Calculated properties

| Compound | Space group | Method | ΔHf [eV atom⁻¹] |
|---|---|---|---|
| Sc4AsTe3 | Cmmm | PET-OMAD-S (machine-learned potential) | -1.30 |